Calculated properties

compound	system	functional	remark	length of the O–C bond [Å]	length of the O–Si bond [Å]	H-bond distance as acceptor, measured to the H on the donor O [Å]	vertical distance above the highest heavy atom of the adsorbate-free surface [Å]
amorphous SiO2 with a surface OH density of 4.1 nm⁻²	O atom (in a molecule with no bond to the surface; bonded to C and Si; accepting an H bond from O) of intact adsorbed SiMe3(OEt), coverage 0.69 per nm²	r²SCAN+rVV10	one small patch, and a learned potential made the glass; the surface is metastable, as it has a lower form	1.44	1.69	1.72	0.5